With r²SCAN, we obtain for CuPt-ordered GaAlAs2 (R3m) (at 0.5 GPa) a volumetric change of -0.643 %.
With PBE, we obtain for InAlO3 (indium aluminum oxide) (P6_3/mmc) (at a pressure of 6 GPa) a volumetric change of -3.027 %.
With PBEsol, we obtain for 14H-carborundum (at a pressure of 7.5 GPa) a volumetric change of -3.123 %.
Calculations on NbLiNCl (P-6m2) (at a pressure of 3 GPa) with PBEsol yield a volumetric change of -4.315 %.
With PBEsol, we obtain for LiNiOS (R3m) (at 4 GPa) a volumetric change of -4.484 %.
Calculations on MgNi3O4 (R-3m) (at 1.5 GPa) with PBEsol yield a volumetric change of -0.708 %.
Calculations on LiCuPbN2 (lithium copper lead nitride) (P-4m2) (at a pressure of 12 GPa) with PBEsol yield a volumetric change of -9.210 %.
Calculations on ScGaO3 (scandium gallium oxide) (R3c) (at a pressure of 2.5 GPa) with PBE yield a volumetric change of -1.425 %.
Calculations on ReMo3S4Se4 (P3m1) (at a pressure of 2 GPa) with PBE+D3(BJ) yield a volumetric change of -3.295 %.
Calculations on manganese monotelluride (P6_3/mmc) (at a pressure of 2 GPa) with PBEsol yield a volumetric change of -5.152 %.
Calculations on Li2GeMoO6 (R-3) (at a pressure of 4 GPa) with r²SCAN yield a volumetric change of -2.205 %.
Calculations on ordered Ge0.5Si2.5N4 (R-3m) (at a pressure of 3 GPa) with PBEsol yield a volumetric change of -0.979 %.
With PBEsol, we obtain for alpha-caesium antimony chloride (P321) (at a pressure of 2 GPa) a volumetric change of -10.61 %.
With r²SCAN, we obtain for ordered Cd0.4Zn0.6S0.8Se0.2 (R3m) (at a pressure of 1 GPa) a volumetric change of -1.429 %.
With PBEsol, we obtain for Co3PdSi4 (cobalt palladium silicide) (R3) (at a pressure of 12 GPa) a volumetric change of -4.674 %.
Calculations on MgGeSi2N4 (I-4) (at a pressure of 16 GPa) with PBEsol yield a volumetric change of -10.20 %.
With PBE+D3(BJ), we obtain for ordered Ga0.5Al0.5BN2 (P3m1) (at a pressure of 4 GPa) a volumetric change of -6.735 %.
Calculations on Ti4O5 (titanium oxide) (I4/m) (at a pressure of 12 GPa) with PBE yield a volumetric change of -5.110 %.
With PBE, we obtain for B12PbSn (P4/mmm) (at a pressure of 3 GPa) a volumetric change of -1.896 %.
With PBEsol, we obtain for AuSbS2 (P3m1) (at a pressure of 0.5 GPa) a volumetric change of -0.989 %.
With PBEsol, we obtain for ordered Hg0.5Zn0.5S0.5Te0.5 (P3m1) (at a pressure of 1.5 GPa) a volumetric change of -2.826 %.
With PBEsol, we obtain for CaCd2P2 (P-3m1) (at 3 GPa) a volumetric change of -4.243 %.
With PBE, we obtain for Sr3CrN3 (strontium chromium nitride) (P6_3/m) (at a pressure of 2.5 GPa) a volumetric change of -4.416 %.
With PBE+D3(BJ), we obtain for AlB5N6 (P-62m) (at a pressure of 1 GPa) a volumetric change of -2.877 %.
Calculations on MgCo6Ge3Si3 (P-6m2) (at 1.5 GPa) with PBE yield a volumetric change of -0.846 %.
With r2SCAN+D3(BJ), we obtain for niobium oxide trichloride (P4_2/mnm) (at a pressure of 3 GPa) a volumetric change of -10.58 %.
With r²SCAN, we obtain for RuMo2Si6 (P-3m1) (at 3 GPa) a volumetric change of -1.664 %.
Calculations on Sn2Ge2Se3Te (P4/mmm) (at 2 GPa) with r²SCAN yield a volumetric change of -3.410 %.
Calculations on KNi2PBr (I4mm) (at 1 GPa) with PBE yield a volumetric change of -2.314 %.
Calculations on ordered Sn0.25Si0.75 (P3m1) (at a pressure of 1 GPa) with PBEsol yield a volumetric change of -1.295 %.
With PBE, we obtain for ordered K0.75Na0.25CuMoN2 (I-4m2) (at a pressure of 1.5 GPa) a volumetric change of -2.323 %.
With PBEsol, we obtain for sodium bismuth disulfide (R-3m) (at a pressure of 1.5 GPa) a volumetric change of -3.192 %.